First-principles data

Zr2N2O [I4/mmm, #139]; r2SCAN+rVV10; calculated band-gap energy: 2.05 eV
FeCoN2 [P-4m2, #115]; RPA@r2SCAN; energy relative to the composition-weighted average of CoN and FeN in their F-43m forms: -27.73 meV per atom